DFT results

Task: estimate the r2SCAN result for half-Heusler ScPtSb in No. 216 (remark: signs depend on the cell's orientation).
Answer: lattice-mediated part of the Pockels coefficient r41 -1.04 pm/V

Q: What does r2SCAN and r2SCAN+rVV10 give for ordered Cd₀.₂₅Zn₀.₇₅Se in No. 115 (remark: signs depend on the cell's orientation)?
A: The lattice-mediated part of the Pockels coefficient r51 is 0.50 pm/V and the lattice-mediated part of the Pockels coefficient r13 is 0.22 pm/V.

Task: estimate the r2SCAN and r2SCAN+rVV10 result for CdZnTeSe in Cc (remark: signs depend on the cell's orientation).
Answer: lattice-mediated part of the Pockels coefficient r23 -0.56 pm/V, lattice-mediated part of the Pockels coefficient r13 0.56 pm/V, lattice-mediated part of the Pockels coefficient r42 -0.41 pm/V, lattice-mediated part of the Pockels coefficient r51 0.40 pm/V, lattice-mediated part of the Pockels coefficient r11 -0.11 pm/V and lattice-mediated part of the Pockels coefficient r31 0.03 pm/V

Task: estimate the r2SCAN and r2SCAN+rVV10 result for CuAlGeTe₄ in No. 82 (remark: signs depend on the cell's orientation).
Answer: lattice-mediated part of the Pockels coefficient r63 0.81 pm/V, lattice-mediated part of the Pockels coefficient r41 0.56 pm/V, lattice-mediated part of the Pockels coefficient r51 1.32 pm/V and lattice-mediated part of the Pockels coefficient r13 0.11 pm/V